DFT results

Compound & Case & Method & Remark & Result \\
\hline
amorphous TiO$_{2}$ film surface with an areal OH density of 4.1/nm² & reaction O-H* + MoO2Cl2 → O-MoOCl2(OH)*, 1.46 nm² supercell, gas pressure 10 Pa & transition-state theory on ωB97M-V//r2SCAN+rVV10 & r2SCAN+rVV10 missed its lab check on sticking probabilities; a lower path may exist; one patch of a glass that a learned potential made; the product can fall back, so it assumes a further step that takes 1 s; with estimated vibrations & base-10 logarithm of the per-site net rate in s⁻¹ at 150 °C, assuming no competing reactions -3.4; base-10 logarithm of the per-site net rate in s⁻¹ at 250 °C, assuming no competing reactions -3.3; base-10 logarithm of the per-site net rate in s⁻¹ at 350 °C, assuming no competing reactions -5.0; base-10 logarithm of the per-site net rate in s⁻¹ at 450 °C, assuming no competing reactions -6.2 \\
amorphous WO$_{3}$ with 4.1 OH/nm² (model of the native oxide on W) & reaction O-[C3H9Si]* + MoCl5 → O-MoCl4* + [C3H9Si]Cl at a full inhibitor layer of (dimethylamino)trimethylsilane (bound by SiMe3(NMe2) + H* → SiC3H9* + C2H7N; 2.7 per nm²), 1.46 nm² supercell, gas pressure 10 Pa & transition-state theory on optB88-vdW//r2SCAN+rVV10 & not checked against measurements; a surface atom is drawn up, over an unknown barrier; an unconfirmed saddle; one patch of a glass that a learned potential made; with estimated vibrations & base-10 logarithm of the per-site net rate in s⁻¹ at 250 °C, assuming no competing reactions -17.9; base-10 logarithm of the per-site net rate in s⁻¹ at 400 °C, assuming no competing reactions -14.3; base-10 logarithm of the per-site net rate in s⁻¹ at 550 °C, assuming no competing reactions -11.9 \\
Cu$_{2}$O(100) slab with 5.6 bridge-bonded OH per nm² (native Cu oxide model) & reaction O-H* + Ru(PhEt)(Et-chd) → O-Ru(PhEt)(Et-chd·H)* (Ru(PhEt)(Et-chd) = (1-ethyl-1,4-cyclohexadiene)(ethylbenzene)ruthenium), 1.43 nm² supercell, gas pressure 10 Pa & transition-state theory on HSE06-D3(BJ)//r2SCAN+rVV10 & r2SCAN+rVV10 missed its lab check on sticking probabilities; a lower path may exist; crowded by its periodic images; the product can fall back, so it assumes a further step that takes 1 s & base-10 logarithm of the per-site net rate in s⁻¹ at 150 °C, assuming no competing reactions -14.0; base-10 logarithm of the per-site net rate in s⁻¹ at 250 °C, assuming no competing reactions -13.9; base-10 logarithm of the per-site net rate in s⁻¹ at 350 °C, assuming no competing reactions -14.3; base-10 logarithm of the per-site net rate in s⁻¹ at 450 °C, assuming no competing reactions -14.5 \\
amorphous Si$_{3}$N$_{4}$ surface with 4.3 NH$_{2}$ nm⁻² and 4.3 NH nm⁻² & reaction N-H* + MoCl5 → N-MoCl4* + HCl at a full inhibitor layer of hexafluoroacetylacetone (enol) (bound by Hhfac + NH2* → C5HO2F6* + NH3; 1.7 per nm²), 1.16 nm² supercell, gas pressure 10 Pa & transition-state theory on HSE06-D3(BJ)//r2SCAN+rVV10 & not checked against measurements; its edge-sharing tetrahedra may be unusually reactive; its electronic state is in doubt; one patch of a glass that a learned potential made; the slab has a lower form; with estimated vibrations & base-10 logarithm of the per-site net rate in s⁻¹ at 250 °C, assuming no competing reactions -7.2; base-10 logarithm of the per-site net rate in s⁻¹ at 400 °C, assuming no competing reactions -5.9; base-10 logarithm of the per-site net rate in s⁻¹ at 550 °C, assuming no competing reactions -5.0 \\
bare tetragonal W2N(001), of the β-Mo2N type & reaction MoO2Cl2 → MoO2Cl* + Cl*, 1.46 nm² supercell, gas pressure 10 Pa & transition-state theory on optB88-vdW//r2SCAN+rVV10 & r2SCAN+rVV10 missed its lab check on sticking probabilities; a lower path may exist; its electronic state is in doubt; the product can fall back, so it assumes a further step that takes 1 s; the product is barely a minimum; the slab has a lower form & base-10 logarithm of the per-site net rate in s⁻¹ at 150 °C, assuming no competing reactions -4.3; base-10 logarithm of the per-site net rate in s⁻¹ at 250 °C, assuming no competing reactions -3.4; base-10 logarithm of the per-site net rate in s⁻¹ at 350 °C, assuming no competing reactions -2.7; base-10 logarithm of the per-site net rate in s⁻¹ at 450 °C, assuming no competing reactions -2.3 \\
clean TiN(100) & reaction SiMe3(NHSiMe3) → C6H18NSi2* + H* (by C-H scission, with the H going to the surface's N; SiMe3(NHSiMe3) = hexamethyldisilazane), 1.16 nm² supercell, gas pressure 10 Pa & transition-state theory on optB88-vdW//r2SCAN+rVV10 & r2SCAN+rVV10 missed its lab check on sticking probabilities; the product can fall back, so it assumes a further step that takes 1 s; with estimated vibrations & base-10 logarithm of the per-site net rate in s⁻¹ at 150 °C, assuming no competing reactions -13.0; base-10 logarithm of the per-site net rate in s⁻¹ at 250 °C, assuming no competing reactions -13.1; base-10 logarithm of the per-site net rate in s⁻¹ at 350 °C, assuming no competing reactions -13.2; base-10 logarithm of the per-site net rate in s⁻¹ at 450 °C, assuming no competing reactions -13.2 \\
clean (0001) facet of Ru & reaction RuCp2 → C10H9Ru* + H* (by C-H scission; RuCp2 = bis(cyclopentadienyl)ruthenium) at a full inhibitor layer of pyridine (bound by pyridine → pyridine*; 2.5 per nm²), less one molecule per cell,, 1.57 nm² supercell, gas pressure 10 Pa & transition-state theory on r2SCAN+rVV10 & not checked against measurements; assumes that the H is carried off; from a constrained structure, not a true saddle; with estimated vibrations & base-10 logarithm of the per-site net rate in s⁻¹ at 150 °C, assuming no competing reactions 4.2; base-10 logarithm of the per-site net rate in s⁻¹ at 250 °C, assuming no competing reactions 4.2; base-10 logarithm of the per-site net rate in s⁻¹ at 350 °C, assuming no competing reactions 4.1 \\
amorphous HfO$_{2}$ film surface with an areal OH density of 6.7/nm² & reaction O-H* + Ru(chd)(CO)3 → O-Ru(CO)3(chd·H)* (Ru(chd)(CO)3 = tricarbonyl(1,3-cyclohexadiene)ruthenium), 1.19 nm² supercell, gas pressure 10 Pa & transition-state theory on rev-vdW-DF2//r2SCAN+rVV10 & this method missed its lab check on sticking probabilities; a lower path may exist; includes a surface proton's move; one patch of a glass that a learned potential made; the product can fall back, so it assumes a further step that takes 1 s; with estimated vibrations & base-10 logarithm of the per-site net rate in s⁻¹ at 150 °C, assuming no competing reactions -24.1; base-10 logarithm of the per-site net rate in s⁻¹ at 250 °C, assuming no competing reactions -22.2; base-10 logarithm of the per-site net rate in s⁻¹ at 350 °C, assuming no competing reactions -20.9; base-10 logarithm of the per-site net rate in s⁻¹ at 450 °C, assuming no competing reactions -20.0 \\
wurtzite CoO(0001) with 5.7 bridging OH per nm² (a model of cobalt's native oxide) & reaction [C6H6N]* + Ru(EtCp)2 → EtCp* + [C6H6N]Ru(EtCp) (Ru(EtCp)2 = bis(ethylcyclopentadienyl)ruthenium) at a full inhibitor layer of aniline (bound by aniline + OH* → C6H6N* + H2O; 3.6 per nm²), less one molecule per cell,, 1.40 nm² cell, gas at 10 Pa & transition-state theory on r2SCAN+rVV10 & not checked against measurements; from a constrained structure, not a true saddle; with estimated vibrations & base-10 logarithm of the per-site net rate in s⁻¹ at 150 °C, assuming no competing reactions -34.1; base-10 logarithm of the per-site net rate in s⁻¹ at 250 °C, assuming no competing reactions -27.0; base-10 logarithm of the per-site net rate in s⁻¹ at 350 °C, assuming no competing reactions -22.2 \\
monoclinic ZrO$_{2}$($\bar{1}$11), hydroxylated (4.5 bridging OH per nm²) & reaction [C4H8O]H* + Hf(NMe2)4 → [C4H8O]Hf(NMe2)3* + HNMe2 (Hf(NMe2)4 = tetrakis(dimethylamido)hafnium) at a full inhibitor layer of butanal (bound by butanal + H* → C4H9O*; 3.0 per nm²), less one molecule per cell,, 1.33 nm² supercell, gas pressure 10 Pa & transition-state theory on r2SCAN+rVV10 & not checked against measurements; an unconfirmed saddle; the separated products may be too high; with estimated vibrations & base-10 logarithm of the per-site net rate in s⁻¹ at 150 °C, assuming no competing reactions -0.8; base-10 logarithm of the per-site net rate in s⁻¹ at 250 °C, assuming no competing reactions -0.1; base-10 logarithm of the per-site net rate in s⁻¹ at 350 °C, assuming no competing reactions -1.4 \\
amorphous Al2O3 with 7.2 OH per nm² & reaction [C6H13S]* + MoO2Cl2 → Cl* + [C6H13S]MoO2Cl at a full inhibitor layer of hexanethiol (bound by HexSH + OH* → C6H13S* + H2O; 4.5 per nm²), 1.11 nm² cell, gas at 10 Pa & transition-state theory on r2SCAN+rVV10 & not checked against measurements; from a constrained structure, not a true saddle; one patch of a glass that a learned potential made; the separated products may be too high; the slab has a lower form; with estimated vibrations & base-10 logarithm of the per-site net rate in s⁻¹ at 250 °C, assuming no competing reactions -0.6; base-10 logarithm of the per-site net rate in s⁻¹ at 400 °C, assuming no competing reactions -0.5; base-10 logarithm of the per-site net rate in s⁻¹ at 550 °C, assuming no competing reactions -0.4 \\
bare Cu(111) & reaction HfCp2Cl2 → Hf(C5H5)Cl2* + C5H5* (HfCp2Cl2 = dichlorobis(cyclopentadienyl)hafnium), 0.88 nm² cell, gas at 10 Pa & transition-state theory on r2SCAN+rVV10 & this method missed its lab check on sticking probabilities; a higher saddle may lie on the way; crowded by its periodic images; the product can fall back, so it assumes a further step that takes 1 s; the saddle covers only part of the step & base-10 logarithm of the per-site net rate in s⁻¹ at 150 °C, assuming no competing reactions 1.0; base-10 logarithm of the per-site net rate in s⁻¹ at 250 °C, assuming no competing reactions -1.5; base-10 logarithm of the per-site net rate in s⁻¹ at 350 °C, assuming no competing reactions -3.4; base-10 logarithm of the per-site net rate in s⁻¹ at 450 °C, assuming no competing reactions -4.7 \\
amorphous SiO2 with 4.1 OH per nm² & reaction O-H* + Ru(EtCp)2 → O-Ru(EtCp)* + EtCpH (Ru(EtCp)2 = bis(ethylcyclopentadienyl)ruthenium) at a full inhibitor layer of methanesulfonic acid (bound by MeSO3H + OH* → CH3SO3* + H2O; 3.4 per nm²), 1.45 nm² cell, gas at 10 Pa & transition-state theory on ωB97M-V//r2SCAN+rVV10 & not checked against measurements; a spectator ligand has slipped on or left its metal; one patch of a glass that a learned potential made; the slab has a lower form; with estimated vibrations & base-10 logarithm of the per-site net rate in s⁻¹ at 150 °C, assuming no competing reactions -43.5; base-10 logarithm of the per-site net rate in s⁻¹ at 250 °C, assuming no competing reactions -35.8; base-10 logarithm of the per-site net rate in s⁻¹ at 350 °C, assuming no competing reactions -30.6 \\
Si(100)-(2×1), with one H on each dimer atom & reaction SiHCl3 → SiHCl2* + Cl* (opening one of the surface's Si-Si bonds), 1.18 nm² cell, gas at 10 Pa & transition-state theory on r2SCAN+rVV10 & this method missed its lab check on sticking probabilities; a lower path may exist; with estimated vibrations & base-10 logarithm of the per-site net rate in s⁻¹ at 150 °C, assuming no competing reactions -26.1; base-10 logarithm of the per-site net rate in s⁻¹ at 250 °C, assuming no competing reactions -21.0; base-10 logarithm of the per-site net rate in s⁻¹ at 350 °C, assuming no competing reactions -17.5; base-10 logarithm of the per-site net rate in s⁻¹ at 450 °C, assuming no competing reactions -15.0 \\
clean (0001) facet of Co & reaction HfCp(NMe2)3 → C11H22HfN3* + H* (by C-H scission; HfCp(NMe2)3 = (cyclopentadienyl)tris(dimethylamido)hafnium), 0.84 nm² supercell, gas pressure 10 Pa & transition-state theory on rev-vdW-DF2//r2SCAN+rVV10 & this method missed its lab check on sticking probabilities; assumes that the H is carried off; crowded by its periodic images & base-10 logarithm of the per-site net rate in s⁻¹ at 150 °C, assuming no competing reactions 4.1; base-10 logarithm of the per-site net rate in s⁻¹ at 250 °C, assuming no competing reactions 4.1; base-10 logarithm of the per-site net rate in s⁻¹ at 350 °C, assuming no competing reactions 4.0; base-10 logarithm of the per-site net rate in s⁻¹ at 450 °C, assuming no competing reactions 4.0 \\
clean (110) facet of Mo & reaction [C5H7O2]* + Mo(NMe2)4 → NMe2* + [C5H7O2]Mo(NMe2)3* (Mo(NMe2)4 = tetrakis(dimethylamido)molybdenum) at a full inhibitor layer of acetylacetone (enol) (bound by Hacac → C5H7O2* + ½ H2; 3.3 per nm²), 1.54 nm² supercell, gas pressure 10 Pa & transition-state theory on r2SCAN+rVV10 & not checked against measurements; from a constrained structure, not a true saddle; the final products' energy is unknown; with estimated vibrations & base-10 logarithm of the per-site net rate in s⁻¹ at 150 °C, assuming no competing reactions -50.0; base-10 logarithm of the per-site net rate in s⁻¹ at 250 °C, assuming no competing reactions -41.5; base-10 logarithm of the per-site net rate in s⁻¹ at 350 °C, assuming no competing reactions -35.7 \\
AlN(0001) with a mixed 3:1 NH$_{2}$:NH$_{3}$ termination, one group on every top Al atom & reaction N-H* + Ru(PhEt)(Et-chd) → N-Ru(PhEt)(Et-chd·H)* (Ru(PhEt)(Et-chd) = (1-ethyl-1,4-cyclohexadiene)(ethylbenzene)ruthenium), 1.00 nm² supercell, gas pressure 10 Pa & transition-state theory on ωB97M-V//r2SCAN+rVV10 & r2SCAN+rVV10 missed its lab check on sticking probabilities; a lower path may exist; crowded by its periodic images; includes a surface proton's move; the polar slab has an unscreened field; the product can fall back, so it assumes a further step that takes 1 s; with estimated vibrations & base-10 logarithm of the per-site net rate in s⁻¹ at 150 °C, assuming no competing reactions -38.5; base-10 logarithm of the per-site net rate in s⁻¹ at 250 °C, assuming no competing reactions -34.4; base-10 logarithm of the per-site net rate in s⁻¹ at 350 °C, assuming no competing reactions -31.6; base-10 logarithm of the per-site net rate in s⁻¹ at 450 °C, assuming no competing reactions -29.5 \\
clean (110) facet of W & reaction WCl5 → WCl4* + Cl* at a full inhibitor layer of acetic acid (bound by AcOH → C2H3O2* + ½ H2; 7.4 per nm²), less one molecule per cell,, 1.48 nm² supercell, gas pressure 10 Pa & transition-state theory on rev-vdW-DF2//r2SCAN+rVV10 & not checked against measurements; each molecule is taken to wait as the bound ion; the adsorbed precursor is ionized, so this holds only at about one per cell; the inhibitors move aside, over an unknown barrier; the product can fall back, so it assumes a further step that takes 1 s; with estimated vibrations & base-10 logarithm of the per-site net rate in s⁻¹ at 250 °C, assuming no competing reactions -13.0; base-10 logarithm of the per-site net rate in s⁻¹ at 400 °C, assuming no competing reactions -13.2; base-10 logarithm of the per-site net rate in s⁻¹ at 550 °C, assuming no competing reactions -13.3 \\
amorphous Ta$_{2}$O$_{5}$ film surface with an areal OH density of 4.7/nm² & reaction C5H13O3Si* + H* → C5H14O3Si at a full inhibitor layer of trimethoxy(propyl)silane (bound by Si(nPr)(OMe)3 + H* → SiC5H13O2* + CH4O; 1.6 per nm²), surface cell area 1.27 nm² & transition-state theory on r2SCAN+rVV10 & this method missed its lab check on layers' densities and losses; a higher saddle may lie on the way; one patch of a glass that a learned potential made; other bonds change too; the loss may only thin the layer; the slab has a lower form & base-10 logarithm of the per-site net rate in s⁻¹ at 150 °C, assuming no competing reactions -6.1; base-10 logarithm of the per-site net rate in s⁻¹ at 250 °C, assuming no competing reactions -1.2; base-10 logarithm of the per-site net rate in s⁻¹ at 350 °C, assuming no competing reactions 1.2; base-10 logarithm of the per-site net rate in s⁻¹ at 450 °C, assuming no competing reactions 2.7 \\